According to r2SCAN with independent particles and HSE06's gap, where absorption reaches 1 per μm, TlBiSe2 [R-3m] (gap: HSE06, wavelength: 589, thickness: 500) has a photon energy at which the absorption coefficient reaches 1 μm⁻¹ of 1.11 eV.

According to r2SCAN, of the electrons alone, at long wavelengths, CaGeP2S6 [Pc] has a birefringence Δn of 0.213 and a refractive index n of 2.490.

At the DFT (r2SCAN) level, CoCuAl2 [Cmme] shows a V/N of 12 A^3/atom.

At the r2SCAN+rVV10 level, SnC2SbH7 [R3m] shows a total magnetic moment per atom of 0.0 μB/atom.